Calculated properties

DFT-PBEsol predicts that ordered Ge₀.₅Si₀.₅O₂ (space group Cmmm) has a bulk modulus of 262 GPa. DFT-PBEsol predicts that Sr₂CaF₆ (space group Immm) (at 10 GPa) has a volume of 13.5 Å³ per atom. DFT-PBEsol gives Hf₂NbO₆ (space group P3̄m1) a lattice constant a of 3.525 Å, a lattice constant c of 8.703 Å, a density of 9.679 g/cm³, a mean distance to the nearest neighbour of 2.158 Å, a shortest distance from Nb to its first shell of neighbours of 2.153 Å and a longest distance from Nb to its first shell of neighbours of 2.154 Å. DFT-PBE gives YAlO₃ (space group R3̄c) (remark: doubtful: it includes the strain energy of another functional's geometry) an energy relative to the Pm-3m structure of -115.5 meV/atom. Stillinger-Weber (force field) predicts that 10H-ZnS (+3% uniaxial strain along [11-20], other dimensions held) has an energy relative to the unstrained cell of 5.705 meV/atom and a uniaxial stress, positive in tension of 3.172 GPa. DFT (LDA) predicts that Ir2Pd2Si3Ge (space group Pm) has a density of states within about 0.2 eV of the Fermi level of 0.201 states/eV per atom. HSE06@PBE gives Cd3S3O10 (space group P21) a calculated band gap of 4.99 eV. rigid-ion Morse (force field) gives ZrGeO4 (space group P21/c) a lowest optical phonon at the zone centre (negative if imaginary) of 166.2 cm⁻¹. DFT-PBEsol predicts that Rb₃BrI₂ (space group P4/mmm) (on the lattice of Cs3BrI2) has a mean distance to the nearest neighbour of 3.815 Å and a mean distance from the Rb site to its first shell of neighbours of 4.025 Å. GFN1-xTB (tight binding) gives a two-dimensional (2D) nanosheet of ordered W₀.₅Mo₀.₅Se₂ (+2% biaxial strain in its plane) an energy relative to the unstrained cell of 8.300 meV/atom and a mean in-plane stress, positive in tension of 2.017 N/m. HSE06@PBE gives MgSnGe₂N₄ (space group Cm) a calculated smallest direct gap of 2.164 eV. vdW-DF-cx predicts that NiSi (space group P4/mmm) has a density of states within about 0.4 eV of the Fermi level of 0.344 states/eV per atom. PET-OMat-S (machine-learned potential) predicts that V₃Ti₂Ge₃ (space group P6₃/mcm) has a shear modulus (Hill average) of 67.99 GPa, a Young's modulus (Hill average) of 175.2 GPa, an elastic constant C11 of 270.5 GPa, an elastic constant C12 of 118.2 GPa, an elastic constant C13 of 53.80 GPa and an elastic constant C33 of 260.0 GPa. SevenNet-l3i5 (machine-learned potential) predicts that MgCdZnO₃ (space group P1) (P1 order with 53% unlike pairs) has an energy relative to the Cm order with 50% unlike pairs of -2.857 meV/atom. DFT-PBEsol predicts that alpha-quartz SiO₂ (remark: doubtful) has a mean distance to the nearest neighbour of 1.617 Å and a mean distance from the Si site to its 4 nearest neighbours of 1.618 Å. DFT-PBE predicts that SnSiO4 (space group C2) (at 4.5 GPa) has a mean electron effective mass of 0.56 electron masses.